Calculated properties

LAK on r2SCAN geometries gives InAlP2 (space group P-4m2) with 12.5% of the Al atoms replaced by Sn (1.4×10²¹ cm⁻³) (ordered alloy supercell, periodic charge-neutral doping, pristine r2SCAN lattice constants, SOC not included) (remark: not checked against measurements) a fraction of the conduction band edge state on tin of 5.7 % and an exchange splitting of the conduction band minimum (minority minus majority spin) of 0.028 eV.